Calculated properties

Crystal  Theory  Remark  Result
isolated W adatom on Mo(110) with 25% Ir in the top layer  RPBE  not checked against measurements; the added element's arrangement is assumed  activation energy for adatom hopping along the easiest direction 1.266 eV; activation barrier for atomic exchange between the adatom and the surface layer 1.536 eV
isolated aluminum adatom on the (111) surface of rhodium subjected to 1.5% tensile biaxial strain  DFT (PBEsol)  not checked against measurements  activation energy for adatom hopping along the easiest direction 0.228 eV
single Sb adatom on clean RuAl(110)  RPBE  the same calculation in r2SCAN+rVV10 missed its lab check on barriers  activation energy for adatom hopping along the easiest direction 0.641 eV
isolated W adatom on Cu(111) with 25% Pd in the top layer  RPBE  not checked against measurements; the added element's arrangement is assumed  activation energy for adatom hopping along the easiest direction 0.103 eV
one In adatom on unpassivated Ge(100) with buckled Ge–Ge dimers in a p(2×2) arrangement  HSE06//r2SCAN+rVV10  the same calculation in r2SCAN+rVV10 missed its lab check on barriers; may depend on the cell and k-mesh  activation energy for adatom hopping along the easiest direction 0.172 eV; surface migration energy by the hopping mechanism, second easiest direction 0.248 eV
a single N adatom on Ta(100)  RPBE  the same calculation in r2SCAN+rVV10 missed its lab check on barriers  activation energy for adatom hopping along the easiest direction 1.319 eV
one Cl adatom on bare α-quartz SiO2(0001) with a siloxane-closed (Si–O–Si) termination  rev-vdW-DF2  the same calculation in r2SCAN+rVV10 missed its lab check on barriers  activation energy for adatom hopping along the easiest direction 0.092 eV; surface migration energy by the hopping mechanism, second easiest direction 0.096 eV
isolated Co adatom on Ru(0001) with 25% Cr in the top layer  r2SCAN+rVV10  not checked against measurements; the added element's arrangement is assumed  activation energy for adatom hopping along the easiest direction 0.468 eV
single molybdenum adatom on the (111) surface of platinum with quarter-monolayer sulfur coverage  DFT (PBEsol)  not checked against measurements; the adatom is metastable, as it's lower once it enters or rearranges the surface; it has partly or wholly broken a bond of the surface; the added element's arrangement is assumed  activation energy for adatom hopping along the easiest direction 0.608 eV
single Ag adatom on one-layer MoSe2  DFT (PBEsol)  the same calculation in r2SCAN+rVV10 missed its lab check on barriers  activation energy for adatom hopping along the easiest direction 0.085 eV
a single Au adatom on Nb(100)  RPBE  the same calculation in r2SCAN+rVV10 missed its lab check on barriers  activation energy for adatom hopping along the easiest direction 0.442 eV
single Hf adatom on clean AlN(10-10)  DFT (PBEsol)  the same calculation in r2SCAN+rVV10 missed its lab check on barriers; the adatom is metastable, as it's lower once it enters or rearranges the surface  activation energy for adatom hopping along the easiest direction 1.267 eV; surface migration energy by the hopping mechanism, second easiest direction 3.520 eV
single Na adatom on Si(100)-(2×1), with one OH and one H on each dimer, and every OH on the same side of the row  rev-vdW-DF2  the same calculation in r2SCAN+rVV10 missed its lab check on barriers; a lower route may have been missed  activation energy for adatom hopping along the easiest direction 0.492 eV; surface migration energy by the hopping mechanism, second easiest direction 0.873 eV
single Si adatom on clean ZrN(100)  r2SCAN+rVV10  this method missed its lab check on barriers; the program warned about an electronic state  activation energy for adatom hopping along the easiest direction 2.123 eV
a single W adatom on W(110) with Cr in a quarter of its top layer  RPBE  not checked against measurements; the slab's magnetism may be an artefact; the added element's arrangement is assumed  activation energy for adatom hopping along the easiest direction 1.386 eV
individual Ag atom on the (100) surface of Au  DFT (PBEsol)  the same calculation in r2SCAN+rVV10 missed its lab check on barriers  activation energy for adatom hopping along the easiest direction 0.634 eV; activation barrier for atomic exchange between the adatom and the surface layer 0.490 eV
Na on 1L 1T-ZrS2 (one adsorbed atom)  r2SCAN+rVV10  this method missed its lab check on barriers; may depend on the cell and k-mesh  activation energy for adatom hopping along the easiest direction 0.145 eV
a single Zr adatom on Os(0001)  r2SCAN+rVV10  this method missed its lab check on barriers  activation energy for adatom hopping along the easiest direction 0.431 eV
single Al adatom on Al(111) with 25% of the surface-layer atoms replaced by Ag  r2SCAN+rVV10  not checked against measurements; the added element's arrangement is assumed  activation energy for adatom hopping along the easiest direction 0.239 eV; activation barrier for atomic exchange between the adatom and the surface layer 0.486 eV
individual Cr atom on the (111) surface of Pd  DFT (PBEsol)  the same calculation in r2SCAN+rVV10 missed its lab check on barriers  activation energy for adatom hopping along the easiest direction 0.080 eV
a single Ag adatom on Ir(100)  DFT (PBEsol)  the same calculation in r2SCAN+rVV10 missed its lab check on barriers  activation energy for adatom hopping along the easiest direction 0.536 eV
a single Ga adatom on Zn(0001)  RPBE  the same calculation in r2SCAN+rVV10 missed its lab check on barriers  activation energy for adatom hopping along the easiest direction 0.020 eV
isolated cobalt adatom on the (0001) surface of titanium subjected to 1.5% tensile biaxial strain  DFT (PBEsol)  not checked against measurements; the adatom is metastable, as it's lower once it enters or rearranges the surface; functionals disagree on its spin  activation energy for adatom hopping along the easiest direction 0.271 eV; activation barrier for atomic exchange between the adatom and the surface layer 0.829 eV
a single Ag adatom on bare InAs(110)  DFT (PBEsol)  the same calculation in r2SCAN+rVV10 missed its lab check on barriers  activation energy for adatom hopping along the easiest direction 0.128 eV
individual S atom on the (0001) surface of Hf  DFT (PBEsol)  the same calculation in r2SCAN+rVV10 missed its lab check on barriers  activation energy for adatom hopping along the easiest direction 0.213 eV
single In adatom on clean GaN(10-10)  rev-vdW-DF2  the same calculation in r2SCAN+rVV10 missed its lab check on barriers  activation energy for adatom hopping along the easiest direction 0.180 eV; surface migration energy by the hopping mechanism, second easiest direction 0.826 eV
a single Co adatom on Co(0001) with Pt in a quarter of its top layer  RPBE  not checked against measurements; the added element's arrangement is assumed  activation energy for adatom hopping along the easiest direction 0.475 eV
a single Mg adatom on bare anatase TiO2(101)  r2SCAN+rVV10  this method missed its lab check on barriers; the search for paths was incomplete; the adatom is metastable, as it's lower once it enters or rearranges the surface; it may sink or react before it hops; it lies within the top layers, so is no ordinary adatom; assumes that the spin changes freely along the path  activation energy for adatom hopping along the easiest direction 1.781 eV; surface migration energy by the hopping mechanism, second easiest direction 2.585 eV
a single Au adatom on graphene under 3% of biaxial tension  r2SCAN+rVV10  this method missed its lab check on barriers  activation energy for adatom hopping along the easiest direction 0.033 eV
isolated Ag adatom on Ag(110)  RPBE  the same calculation in r2SCAN+rVV10 missed its lab check on barriers  activation energy for adatom hopping along the easiest direction 0.235 eV; surface migration energy by the hopping mechanism, second easiest direction 0.731 eV; activation barrier for atomic exchange between the adatom and the surface layer 0.249 eV
single H adatom on clean TiC(100)  rev-vdW-DF2  the same calculation in r2SCAN+rVV10 missed its lab check on barriers  activation energy for adatom hopping along the easiest direction 0.974 eV
isolated Mn adatom on monolayer WS2 under 3% biaxial tensile strain  HSE06//r2SCAN+rVV10  the same calculation in r2SCAN+rVV10 missed its lab check on barriers; the program warned about an electronic state; may depend on the cell and k-mesh; functionals disagree on its spin  activation energy for adatom hopping along the easiest direction 0.222 eV